First-principles data

Calculations on ordered In0.4Al0.6As (Imm2) with r2SCAN yield a hole mass (harmonic mean over directions) of 0.210 m_e.
With r2SCAN, we obtain for Al2CaTe4 (I422) a hole mass (harmonic mean over directions) of 0.511 m_e, a shear modulus (Hill average) of 12.67 GPa, a Young's modulus (Hill average) of 33.13 GPa, an elastic constant C11 of 32.86 GPa and an elastic constant C12 of 28.20 GPa.
With HSE06, we obtain for AuGeP (R3m) (remark: doubtful) a hole mass (harmonic mean over directions) of 0.238 m_e.
Calculations on GeRb2Te4Zn (I-42m) with optB86b-vdW yield a hole mass (harmonic mean over directions) of 0.670 m_e.
Calculations on GeMgNP (I212121) with r2SCAN yield a hole mass (harmonic mean over directions) of 0.454 m_e, a shear modulus (Hill average) of 49.91 GPa, a Young's modulus (Hill average) of 127.4 GPa, a highest zone-centre vibration of the computed cell of 598.5 cm⁻¹, an energy of mixing from MgGeP2 and MgGeN2 in the I-42d structure of 210.5 meV/atom and a Poisson's ratio (Hill average) of 0.276.
Calculations on Hg8S6TeSe (Pm) with HSE06 (remark: doubtful: the gap is so narrow that the bands may be inverted) yield a hole mass (harmonic mean over directions) of 0.086 m_e.
Calculations on AgBrCl3Ga (P1) with LDA (remark: doubtful) yield a hole mass (harmonic mean over directions) of 1.835 m_e.
Calculations on Ca6TiS8 (Fm-3m) with r2SCAN yield a hole mass (harmonic mean over directions) of 0.671 m_e.
With PBEsol, we obtain for AuCsKP (P21/m) (remark: doubtful) a hole mass (harmonic mean over directions) of 1.371 m_e.
Calculations on ordered InSe0.5S0.5 (P2/m) with LDA yield a hole mass (harmonic mean over directions) of 0.577 m_e.
Calculations on Ag2PRbS4 (I-42m) with SOGGA yield a hole mass (harmonic mean over directions) of 0.553 m_e, a shear modulus (Hill average) of 13.57 GPa, a Young's modulus (Hill average) of 37.12 GPa, an elastic constant C11 of 79.05 GPa and an elastic constant C12 of 60.46 GPa.
Calculations on ordered Mg0.25Hg0.5Zn0.25Te (P-4m2) with r2SCAN+rVV10+SOC yield a hole mass (harmonic mean over directions) of 0.117 m_e.
Calculations on BeSnPAs (I212121) with PBEsol yield a hole mass (harmonic mean over directions) of 0.179 m_e, a shear modulus (Hill average) of 46.65 GPa, a Young's modulus (Hill average) of 115.2 GPa, a Poisson's ratio (Hill average) of 0.235 and a longitudinal speed of sound in a polycrystal of 5.358 km/s.
With r2SCAN+SOC, we obtain for Hf2Zr2S3Se5 (P3m1) a hole mass (harmonic mean over directions) of 0.262 m_e.
Calculations on RbNa2OCl (P4/mbm) with PBEsol (remark: doubtful) yield a hole mass (harmonic mean over directions) of 1.264 m_e.
Calculations on ordered AlP0.25As0.5Sb0.25 (P-4m2) with r2SCAN-L (remark: doubtful) yield a hole mass (harmonic mean over directions) of 0.295 m_e.
Calculations on Zn2SO (Pm) with r2SCAN yield a hole mass (harmonic mean over directions) of 0.511 m_e, a highest zone-centre vibration of the computed cell of 496.4 cm⁻¹ and an energy of mixing from ZnO and ZnS in the R3m structure of 78.00 meV/atom.
Calculations on Br3ClH3I2LiNa2 (P1) with PBEsol (remark: doubtful) yield a hole mass (harmonic mean over directions) of 0.672 m_e.
Calculations on Ba3In4O9 (R-3) with r2SCAN (remark: doubtful) yield a hole mass (harmonic mean over directions) of 1.318 m_e.
With rVV10, we obtain for GaSSbSe2 (R3m) (remark: doubtful) a hole mass (harmonic mean over directions) of 0.768 m_e.
Calculations on CsGaHP (P3m1) with PBEsol yield a hole mass (harmonic mean over directions) of 0.493 m_e, a shear modulus (Hill average) of 25.15 GPa, a Young's modulus (Hill average) of 62.02 GPa, an elastic constant C11 of 91.12 GPa and an elastic constant C12 of 23.90 GPa.
With mBEEF, we obtain for AgH6MgRh (F-43m) a hole mass (harmonic mean over directions) of 0.940 m_e.
With r2SCAN, we obtain for ordered In0.4Al0.6P0.6As0.4 (R3m) a hole mass (harmonic mean over directions) of 0.282 m_e.
Calculations on K2NbO6Sb (Fm-3m) with mBJ (remark: doubtful) yield a hole mass (harmonic mean over directions) of 1.624 m_e.
With r2SCAN, we obtain for Ga2SeSi (I-42d) a hole mass (harmonic mean over directions) of 0.206 m_e.
With GFN1-xTB (tight binding), we obtain for SnSi4Ge5 (Imm2) (remark: doubtful: the gap is so narrow that the bands may be inverted) a hole mass (harmonic mean over directions) of 0.308 m_e.
With PBEsol, we obtain for BaLiNaO4Sn (I-4) a hole mass (harmonic mean over directions) of 1.925 m_e, a shear modulus (Hill average) of 29.27 GPa, a Young's modulus (Hill average) of 76.89 GPa, a highest zone-centre vibration of the computed cell of 618.6 cm⁻¹, an energy of mixing from Li2BaSnO4 and Na2BaSnO4 in the I-42m structure of -12.59 meV/atom and a Poisson's ratio (Hill average) of 0.313.
Calculations on ordered LiZn0.5Cd0.5InSe3 (P1) with sX-LDA yield a hole mass (harmonic mean over directions) of 0.499 m_e and an energy of mixing from LiCdInSe3 and LiZnInSe3 in the Cm structure of 1.323 meV/atom.
With r2SCAN, we obtain for F4LaLu3O4 (Imm2) (remark: doubtful) a hole mass (harmonic mean over directions) of 3.345 m_e.
Calculations on ordered Hg0.2Zn0.8Se0.8Te0.2 (Imm2) with r2SCAN (remark: doubtful) yield a hole mass (harmonic mean over directions) of 0.513 m_e.
Calculations on ordered Cd0.75Zn0.25S0.75Se0.25 (R3m) with GLLB-SC yield a hole mass (harmonic mean over directions) of 0.363 m_e.
Calculations on BiAsOS2 (Ima2) with rev-vdW-DF2 yield a hole mass (harmonic mean over directions) of 0.698 m_e.